Relaxed structures from a DFT study of Y on Ga's site at the threading screw (c-type) dislocation in GaN (P63mc)

They can include metastable forms and reference structures, such as a clean host or a free molecule. Learned potentials proposed many of the starting structures, and made any amorphous part.

The defect in the dipole's cell (Ga335N336Y, charge +2, net moment 2 μB), relaxed in r2SCAN:
672
Lattice="17.5781 -19.2567 2.5678 20.6375 19.2567 -2.5087 0 0 10.3674" pbc="T T T"
N 16.957 10.544 -1.312
N 23.307 10.57 -1.321
N 15.366 13.313 -1.323
N 24.896 13.331 -1.299
N 20.134 10.555 -1.239
N 18.542 13.314 -1.153
N 21.719 13.327 -1.151
N 23.296 16.092 -0.978
Ga 13.751 8.698 -0.891
Ga 26.517 8.731 -0.934
N 20.117 16.083 -0.914
Ga 15.342 11.454 -0.756
Ga 24.923 11.475 -0.751
Ga 15.349 5.953 -0.654
Ga 24.904 6.006 -0.746
Ga 16.94 8.707 -0.671
Ga 23.321 8.734 -0.698
Ga 21.729 5.978 -0.55
Ga 20.133 8.717 -0.606
Ga 18.536 11.457 -0.597
Ga 21.728 11.471 -0.598
Ga 18.541 5.966 -0.522
Ga 16.938 14.201 -0.514
Ga 23.322 14.218 -0.504
Ga 20.129 14.21 -0.433
Ga 16.958 3.215 -0.34
Ga 20.144 3.225 -0.311
N 4.263 3.233 -0.233
Ga 18.526 16.955 -0.188
Ga 21.709 16.961 -0.201
Ga 12.218 0.475 -0.002
Ga 15.394 0.469 -0.026
Ga 18.574 0.47 -0.019
Ga 21.75 0.483 -0.024
N 32.832 3.235 0.016
N 7.505 3.223 0.081
Ga 2.641 2.286 0.249
N 9.312 0.32 0.28
Ga 23.382 -2.26 0.369
Ga 5.834 2.28 0.374
Ga 34.476 2.283 0.406
N 31.23 5.962 0.432
Ga 13.835 -2.286 0.46
N 29.596 3.176 0.536
N 9.053 5.948 0.522
N 28.276 -3.19 0.601
Ga 26.581 -2.259 0.642
Ga 31.301 2.27 0.705
N 10.619 8.702 0.722
N 29.654 8.731 0.693
Ga 24.973 -5.023 0.806
N 8.961 -3.152 0.766
N 10.736 3.214 0.828
Ga 32.879 5.033 0.831
N 28.055 5.962 0.849
N 29.79 -5.959 0.881
N 7.432 -5.925 0.903
Ga 12.249 -5.037 0.884
Ga 10.656 -2.274 0.898
Ga 9.053 2.395 0.888
Ga 7.395 5.032 0.892
N 12.222 5.946 0.988
N 26.481 8.734 1.022
Ga 10.652 -7.777 1.115
Ga 26.561 -7.794 1.111
N 13.79 8.7 1.064
N 26.463 3.178 1.17
Ga 29.7 5.02 1.232
N 24.888 5.964 1.205
Ga 8.983 7.779 1.171
N 15.377 11.458 1.198
N 24.897 11.499 1.204
Ga 9.067 -4.997 1.345
Ga 28.139 -5.031 1.252
N 5.819 -3.165 1.317
N 31.343 -3.153 1.312
N 15.373 5.925 1.302
N 16.958 8.696 1.283
N 20.133 8.708 1.347
N 23.305 8.727 1.255
N 13.803 3.144 1.435
Ga 10.584 5.035 1.407
N 18.549 5.937 1.433
N 21.724 5.948 1.404
N 18.548 11.462 1.356
N 21.719 11.483 1.355
N 16.969 14.213 1.438
Ga 7.477 -7.775 1.471
Ga 29.736 -7.8 1.497
N 23.327 3.176 1.542
Ga 28.11 7.801 1.489
N 20.133 14.235 1.52
N 23.307 14.252 1.45
N 34.516 -3.174 1.595
Ga 28.112 2.265 1.582
N 16.972 3.167 1.616
N 20.151 3.179 1.645
Ga 12.164 7.788 1.559
N 7.182 -0.379 1.691
Ga 26.517 5.053 1.714
Ga 13.754 10.533 1.687
Ga 26.521 10.565 1.685
Ga 5.877 -5.039 1.777
Ga 31.32 -5.048 1.773
Ga 29.708 -2.309 1.833
N 4.177 -0.395 1.821
N 29.543 -0.344 1.814
Ga 24.924 7.814 1.798
N 18.545 16.988 1.766
N 21.716 16.999 1.753
Ga 7.402 -2.276 1.891
N 1.036 -0.413 1.877
N 15.409 0.4 1.931
N 18.585 0.417 1.937
N 21.766 0.42 1.932
N 24.956 0.384 1.89
Ga 13.758 5.035 1.875
Ga 15.348 7.785 1.854
Ga 16.945 10.532 1.918
Ga 23.331 10.561 1.909
Ga 15.353 13.268 1.904
Ga 24.928 13.315 1.929
N 32.884 -0.405 2.016
N 36.081 -0.417 1.964
N 12.248 0.32 1.961
N 28.241 0.308 2.05
Ga 23.335 5.058 2.021
Ga 18.542 7.793 1.993
Ga 21.736 7.804 1.974
Ga 20.14 10.543 1.991
Ga 12.228 2.252 2.053
Ga 16.953 5.043 2.09
Ga 20.144 5.052 2.133
Ga 18.546 13.276 2.075
Ga 21.734 13.299 2.078
Ga 4.25 -2.286 2.2
N 20.202 -2.329 2.242
N 2.629 2.347 2.205
Ga 24.938 2.306 2.177
Ga 23.324 16.051 2.25
N 15.414 -16.024 2.319
N 18.623 -16.024 2.266
N 17.011 -2.336 2.259
N 23.399 -2.335 2.328
Ga 32.918 -2.315 2.275
Ga 8.787 0.357 2.313
Ga 15.386 2.293 2.307
Ga 21.748 2.308 2.347
N 5.818 2.37 2.323
Ga 20.135 16.036 2.314
N 13.831 -2.351 2.413
Ga 18.565 2.3 2.373
N 34.442 2.341 2.365
N 17.009 -13.289 2.504
N 20.22 -13.289 2.519
N 18.61 -5.073 2.472
N 21.807 -5.07 2.532
N 13.8 -13.285 2.643
N 18.612 -10.551 2.604
N 17.01 -7.813 2.618
N 20.212 -7.811 2.615
N 15.414 -5.077 2.565
N 26.606 -2.419 2.623
Ga 2.61 0.459 2.608
Ga 5.714 0.468 2.608
N 23.432 -13.296 2.706
N 15.406 -10.55 2.672
N 21.818 -10.553 2.692
Ga 13.858 -0.455 2.739
Ga 17.006 -0.454 2.681
Ga 26.451 -0.544 2.703
Ga 20.176 -0.448 2.676
Ga 23.344 -0.439 2.693
Ga 34.508 0.451 2.74
Ga 37.672 0.453 2.695
N 31.209 2.356 2.687
Ga 17.028 -16.972 2.821
N 13.81 -7.81 2.775
N 23.41 -7.813 2.767
N 12.223 -5.076 2.838
N 24.997 -5.078 2.761
Ga 31.314 0.461 2.829
N 7.435 5.037 2.845
N 32.846 5.066 2.788
N 25.017 -10.555 2.933
N 12.2 -10.537 2.884
N 10.669 -2.363 2.867
N 8.984 2.225 2.857
Ga 15.442 -3.211 3.047
Ga 18.61 -3.204 2.961
Ga 21.786 -3.197 3.002
Ga 4.207 3.208 2.993
Ga 15.424 -14.222 3.127
Ga 18.612 -14.221 3.068
N 10.608 -7.768 3.072
N 26.602 -7.803 3.065
Ga 10.812 -0.501 3.078
N 9.03 7.759 3.129
Ga 21.796 -14.224 3.16
Ga 17.017 -11.471 3.233
Ga 20.201 -11.47 3.245
Ga 17.023 -5.963 3.189
Ga 20.2 -5.957 3.177
N 28.205 -5.06 3.205
Ga 24.952 -3.208 3.2
Ga 32.872 3.191 3.237
N 29.653 5.081 3.191
Ga 15.428 -8.719 3.327
Ga 18.61 -8.716 3.251
Ga 21.79 -8.716 3.329
Ga 23.372 -5.961 3.321
N 9.012 -4.979 3.307
Ga 12.297 -3.23 3.334
Ga 7.379 3.162 3.3
Ga 13.83 -11.466 3.371
Ga 23.383 -11.472 3.416
N 7.433 -7.751 3.428
Ga 13.849 -5.971 3.363
N 10.63 4.97 3.37
N 28.067 7.811 3.444
Ga 12.238 -8.706 3.546
N 29.781 -7.797 3.453
N 27.925 2.535 3.518
N 12.203 7.753 3.517
Ga 10.648 -11.467 3.644
Ga 24.969 -8.719 3.558
Ga 26.547 -5.965 3.643
N 13.786 10.526 3.642
N 26.486 10.571 3.64
Ga 10.653 -5.937 3.706
N 5.845 -4.977 3.735
N 31.384 -5.048 3.73
N 26.431 5.106 3.664
Ga 8.98 5.922 3.749
Ga 31.3 5.966 3.658
Ga 28.166 -3.257 3.823
N 29.861 -2.31 3.78
Ga 29.673 3.263 3.764
N 13.798 4.989 3.833
N 15.375 7.766 3.809
N 24.882 7.827 3.751
Ga 9.061 -8.698 3.87
Ga 28.145 -8.72 3.906
N 7.43 -2.16 3.851
N 18.546 7.783 3.946
N 21.719 7.795 3.927
Ga 29.703 8.723 3.92
N 16.956 10.541 3.872
N 20.136 10.55 3.944
N 23.307 10.572 3.862
N 15.361 13.307 3.861
N 24.896 13.331 3.885
Ga 9.068 -3.165 3.979
N 12.254 2.187 4.001
Ga 10.607 3.163 4.05
N 16.965 5.012 4.044
N 23.296 5.038 3.975
Ga 10.569 8.69 3.95
N 18.549 13.3 4.029
N 21.721 13.325 4.032
Ga 29.739 -5.98 4.11
Ga 7.477 -5.933 4.129
Ga 28.077 0.748 4.097
N 24.865 2.276 4.126
N 20.133 5.026 4.086
Ga 28.101 5.984 4.073
N 32.975 -2.303 4.222
N 4.257 -2.234 4.155
Ga 12.162 5.938 4.216
Ga 26.516 8.733 4.249
N 23.298 16.091 4.206
N 15.387 2.247 4.261
N 18.558 2.262 4.327
N 21.722 2.269 4.3
Ga 13.751 8.695 4.294
N 20.125 16.077 4.269
Ga 26.444 3.336 4.431
Ga 24.897 6.018 4.438
Ga 15.339 11.449 4.429
Ga 24.923 11.475 4.433
Ga 31.351 -3.278 4.538
Ga 5.894 -3.181 4.544
N 5.849 0.536 4.537
Ga 15.35 5.952 4.531
Ga 16.94 8.705 4.513
Ga 23.319 8.737 4.486
N 16.976 -0.491 4.635
N 20.166 -0.484 4.63
N 23.345 -0.476 4.645
N 2.657 0.501 4.56
N 37.697 0.492 4.647
Ga 21.728 5.978 4.633
Ga 20.134 8.715 4.578
Ga 18.539 11.449 4.589
Ga 21.728 11.47 4.586
Ga 29.783 -0.578 4.75
N 13.766 -0.502 4.694
N 26.538 -0.401 4.672
N 34.548 0.497 4.678
Ga 13.762 3.208 4.664
Ga 18.541 5.965 4.662
Ga 16.947 14.174 4.676
Ga 23.322 14.217 4.679
N 17.011 -16.919 4.778
Ga 34.54 -3.257 4.817
N 31.409 0.432 4.846
Ga 16.96 3.214 4.844
Ga 23.32 3.241 4.766
Ga 20.131 14.206 4.75
N 18.598 -3.228 4.916
Ga 7.485 -0.407 4.934
Ga 20.143 3.224 4.873
N 18.61 -14.178 5.022
N 15.389 -3.229 5.003
N 21.806 -3.223 4.959
N 10.434 -0.354 5.037
N 4.257 3.24 4.95
Ga 18.536 16.949 4.992
Ga 21.713 16.961 4.982
N 15.408 -14.183 5.082
N 21.809 -14.174 5.114
N 17.004 -5.968 5.143
N 20.211 -5.967 5.131
Ga 1.073 -0.465 5.107
Ga 4.258 -0.455 5.059
Ga 24.937 0.515 5.094
N 17.008 -11.444 5.186
N 20.212 -11.443 5.197
N 18.61 -8.706 5.204
N 25.017 -3.212 5.158
Ga 33.019 -0.541 5.167
Ga 36.124 -0.475 5.196
Ga 12.203 0.482 5.204
Ga 15.388 0.469 5.162
Ga 18.572 0.47 5.165
Ga 21.751 0.483 5.157
N 32.841 3.228 5.196
N 13.805 -11.446 5.326
N 15.405 -8.706 5.281
N 21.815 -8.711 5.283
N 13.795 -5.959 5.318
N 23.415 -5.967 5.278
N 12.16 -3.2 5.296
N 7.499 3.227 5.264
N 23.414 -11.463 5.37
N 9.249 0.416 5.405
Ga 2.638 2.288 5.433
Ga 15.422 -16.057 5.548
Ga 18.607 -16.05 5.494
N 12.202 -8.696 5.502
N 25.007 -8.734 5.514
Ga 17.007 -2.285 5.489
Ga 20.191 -2.279 5.471
N 10.615 -11.447 5.6
N 26.591 -5.999 5.6
Ga 13.825 -2.284 5.644
Ga 23.374 -2.258 5.554
Ga 5.825 2.287 5.562
Ga 34.48 2.266 5.601
N 31.233 5.96 5.618
Ga 17.015 -13.302 5.734
Ga 20.197 -13.298 5.748
N 10.59 -5.934 5.663
Ga 18.608 -5.037 5.702
N 28.171 -3.311 5.749
N 29.598 3.189 5.718
N 9.056 5.949 5.707
Ga 18.608 -10.547 5.835
N 9.02 -8.694 5.825
Ga 17.018 -7.794 5.849
Ga 20.202 -7.792 5.845
Ga 15.426 -5.039 5.796
Ga 21.791 -5.031 5.761
Ga 26.564 -2.249 5.81
Ga 13.833 -13.305 5.869
Ga 23.381 -13.314 5.932
Ga 21.793 -10.55 5.921
Ga 15.424 -10.549 5.902
N 28.191 -8.737 5.864
Ga 31.302 2.3 5.872
N 10.621 8.71 5.907
N 29.655 8.728 5.877
Ga 13.834 -7.792 6.005
Ga 23.383 -7.794 5.997
Ga 24.967 -5.027 5.987
N 8.947 -3.147 5.953
N 10.741 3.215 6.024
Ga 32.882 5.032 6.024
N 28.057 5.962 6.031
Ga 12.243 -10.54 6.112
N 29.775 -5.973 6.069
N 7.43 -5.924 6.085
Ga 12.243 -5.03 6.068
Ga 10.635 -2.268 6.11
Ga 9.047 2.395 6.081
Ga 7.394 5.036 6.076
Ga 24.973 -10.566 6.163
N 12.223 5.949 6.172
N 13.79 8.707 6.249
N 26.48 8.732 6.205
Ga 10.651 -7.774 6.299
Ga 26.548 -7.814 6.297
Ga 28.099 -5.092 6.449
N 26.462 3.179 6.366
Ga 29.7 5.025 6.426
N 24.889 5.963 6.391
Ga 8.986 7.782 6.356
N 23.304 8.727 6.439
N 15.374 11.473 6.383
N 24.895 11.497 6.388
Ga 9.063 -4.996 6.53
N 5.818 -3.165 6.502
N 31.31 -3.163 6.493
N 15.371 5.926 6.487
N 16.956 8.701 6.467
N 20.131 8.711 6.531
N 18.545 11.469 6.541
N 21.718 11.483 6.539
N 29.175 -0.612 6.613
N 13.801 3.139 6.624
Ga 10.586 5.036 6.598
N 18.547 5.939 6.617
N 21.722 5.95 6.587
N 16.963 14.231 6.629
N 23.306 14.251 6.634
Ga 7.476 -7.774 6.654
Ga 29.734 -7.812 6.681
Ga 28.109 2.25 6.735
N 23.321 3.182 6.724
Ga 12.165 7.792 6.744
Ga 28.11 7.801 6.672
N 20.131 14.236 6.704
N 34.544 -3.222 6.773
N 16.971 3.167 6.8
N 20.148 3.181 6.829
Ga 29.568 -2.468 6.905
N 7.173 -0.377 6.869
Ga 26.521 5.057 6.902
Ga 13.753 10.542 6.872
Ga 26.52 10.563 6.869
N 18.544 16.991 6.947
N 21.715 16.999 6.937
Ga 31.313 -5.061 6.964
Ga 5.876 -5.038 6.96
N 4.179 -0.394 7.009
Ga 15.347 7.787 7.038
Ga 24.924 7.815 6.983
Ga 7.396 -2.263 7.079
N 33.039 -0.498 7.088
N 1.047 -0.414 7.06
N 36.114 -0.423 7.15
N 28.242 0.232 7.146
N 15.408 0.395 7.117
N 18.582 0.417 7.12
N 21.758 0.423 7.114
N 24.93 0.397 7.063
Ga 13.756 5.032 7.06
Ga 16.941 10.54 7.101
Ga 23.329 10.561 7.093
Ga 15.346 13.289 7.091
Ga 24.926 13.312 7.113
N 12.239 0.293 7.151
Ga 12.232 2.229 7.243
Ga 23.332 5.061 7.205
Ga 18.54 7.796 7.177
Ga 21.734 7.806 7.158
Ga 20.136 10.547 7.175
Ga 16.951 5.044 7.274
Ga 20.142 5.054 7.317
Ga 18.54 13.286 7.261
Ga 21.731 13.3 7.262
N 18.621 -16.023 7.449
Ga 32.965 -2.359 7.442
Ga 4.251 -2.285 7.383
N 17.014 -2.338 7.443
N 20.204 -2.329 7.427
N 2.628 2.349 7.389
Ga 24.927 2.311 7.359
Ga 23.323 16.051 7.433
N 15.411 -16.028 7.506
N 23.403 -2.33 7.514
Ga 8.807 0.345 7.505
Ga 15.386 2.289 7.492
Ga 21.745 2.31 7.531
N 5.812 2.372 7.511
Ga 20.132 16.038 7.497
N 13.834 -2.362 7.595
Ga 18.564 2.3 7.557
N 34.44 2.32 7.558
N 17.009 -13.29 7.688
N 20.219 -13.286 7.702
N 15.418 -5.081 7.749
N 18.612 -5.074 7.656
N 21.811 -5.068 7.716
N 13.799 -13.288 7.826
N 18.612 -10.551 7.788
N 17.012 -7.815 7.802
N 20.214 -7.81 7.799
N 26.617 -2.38 7.791
Ga 2.615 0.46 7.793
Ga 5.724 0.467 7.791
N 31.194 2.353 7.85
N 23.433 -13.291 7.889
N 15.407 -10.553 7.855
N 21.82 -10.55 7.875
N 25.007 -5.065 7.943
Ga 13.848 -0.465 7.918
Ga 17.004 -0.455 7.864
Ga 26.392 -0.524 7.903
Ga 20.172 -0.447 7.859
Ga 23.33 -0.435 7.877
Y 31.061 0.141 7.867
Ga 34.521 0.42 7.92
Ga 37.686 0.452 7.88
Ga 17.027 -16.973 8.006
N 13.813 -7.818 7.958
N 23.415 -7.806 7.951
N 12.232 -5.094 8.019
N 8.969 2.261 8.045
N 7.426 5.054 8.029
N 32.848 5.056 7.976
N 12.202 -10.54 8.068
N 25.022 -10.547 8.119
Ga 18.612 -3.205 8.145
N 10.684 -2.423 8.066
Ga 15.445 -3.214 8.23
Ga 21.791 -3.196 8.187
Ga 4.205 3.211 8.177
Ga 15.424 -14.224 8.311
Ga 18.612 -14.221 8.252
Ga 21.796 -14.219 8.345
N 10.609 -7.775 8.255
N 26.611 -7.779 8.255
Ga 10.724 -0.542 8.273
N 9.032 7.766 8.313
Ga 17.018 -11.472 8.417
Ga 20.203 -11.467 8.428
Ga 18.613 -8.716 8.435
Ga 17.026 -5.965 8.373
Ga 20.204 -5.957 8.36
N 28.224 -4.991 8.415
Ga 24.973 -3.195 8.378
Ga 32.845 3.165 8.42
N 29.64 5.065 8.383
Ga 15.431 -8.723 8.511
Ga 21.794 -8.712 8.512
Ga 13.855 -5.98 8.546
Ga 23.381 -5.954 8.504
N 9.01 -4.998 8.489
Ga 12.31 -3.25 8.525
Ga 7.377 3.178 8.474
Ga 13.831 -11.469 8.555
Ga 23.386 -11.466 8.6
N 7.431 -7.756 8.612
N 29.784 -7.78 8.638
N 10.629 4.974 8.556
N 28.065 7.806 8.628
Ga 12.24 -8.709 8.73
Ga 24.977 -8.707 8.743
N 27.934 2.428 8.686
N 12.204 7.755 8.701
Ga 10.649 -11.468 8.829
Ga 26.562 -5.932 8.836
Ga 31.296 5.952 8.84
N 13.787 10.531 8.827
N 26.486 10.57 8.824
Ga 10.657 -5.943 8.888
N 5.844 -4.984 8.919
N 31.381 -5.002 8.92
N 29.926 -2.118 8.904
Ga 29.677 3.231 8.935
N 26.442 5.082 8.851
Ga 8.978 5.928 8.93
N 24.885 7.819 8.935
Ga 28.242 -3.156 9.034
N 7.433 -2.183 9.037
N 13.796 4.989 9.016
N 15.374 7.767 8.992
Ga 9.062 -8.7 9.054
Ga 28.15 -8.71 9.091
N 18.546 7.784 9.13
N 21.719 7.796 9.111
Ga 10.571 8.697 9.133
Ga 29.702 8.719 9.104
Ga 9.079 -3.184 9.152
N 12.242 2.18 9.19
Ga 10.57 3.148 9.195
N 16.965 5.013 9.227
N 23.297 5.036 9.158
Ga 29.747 -5.959 9.296
Ga 7.476 -5.94 9.314
N 4.258 -2.237 9.339
N 24.863 2.27 9.308
N 20.134 5.026 9.27
Ga 28.102 5.98 9.261
N 32.97 -2.245 9.408
Ga 28.058 0.678 9.398
N 15.384 2.247 9.445
Ga 12.159 5.937 9.399
N 18.558 2.263 9.511
N 21.723 2.27 9.484
Ga 26.462 3.303 9.599
Ga 5.892 -3.19 9.725
Ga 31.338 -3.207 9.715
N 2.663 0.499 9.745
N 5.877 0.521 9.728
N 16.981 -0.491 9.819
N 20.167 -0.484 9.814
N 23.344 -0.476 9.831
N 37.697 0.492 9.833
Ga 13.755 3.207 9.843
N 13.781 -0.508 9.877
N 26.514 -0.412 9.851
N 34.538 0.492 9.883
N 17.012 -16.92 9.962
Ga 34.525 -3.227 10.006
Ga 23.322 3.241 9.952
N 18.602 -3.228 10.1
N 21.812 -3.223 10.143
Ga 7.517 -0.441 10.097
N 31.432 0.548 10.075
N 18.609 -14.177 10.206
N 15.396 -3.233 10.186
Ga 4.267 -0.459 10.239
N 15.407 -14.187 10.265
N 21.808 -14.17 10.298
N 17.007 -5.969 10.327
N 20.214 -5.966 10.315
N 25.035 -3.207 10.34
Ga 1.075 -0.465 10.29
N 10.503 -0.431 10.262
Ga 29.836 -0.427 10.279
Ga 24.925 0.52 10.292
N 17.008 -11.446 10.37
N 20.212 -11.441 10.381
N 18.612 -8.706 10.388
Ga 32.976 -0.469 10.409
Ga 36.122 -0.475 10.376
N 13.805 -11.45 10.51
N 15.406 -8.709 10.465
N 21.817 -8.707 10.466
N 13.8 -5.966 10.502
N 23.423 -5.962 10.461
N 12.182 -3.218 10.487
N 23.414 -11.453 10.554
Ga 15.416 -16.063 10.73
Ga 18.607 -16.049 10.677
N 12.202 -8.701 10.686
N 25.017 -8.719 10.698
Ga 17.011 -2.285 10.672
Ga 20.195 -2.279 10.654
N 10.613 -11.456 10.785
N 26.619 -5.96 10.789
N 10.594 -5.937 10.847
Ga 17.013 -13.304 10.917
Ga 20.196 -13.297 10.932
Ga 18.61 -5.038 10.886
Ga 21.794 -5.031 10.945
Ga 18.607 -10.547 11.018
N 9.021 -8.697 11.01
N 28.197 -8.728 11.046
Ga 17.018 -7.795 11.033
Ga 20.203 -7.791 11.029
Ga 15.428 -5.042 10.979
Ga 13.83 -13.31 11.054
Ga 23.377 -13.304 11.116
Ga 15.424 -10.552 11.085
Ga 21.792 -10.546 11.105
Ga 13.835 -7.796 11.189
Ga 23.386 -7.79 11.18
Ga 24.976 -10.557 11.345
Ga 12.242 -10.545 11.295
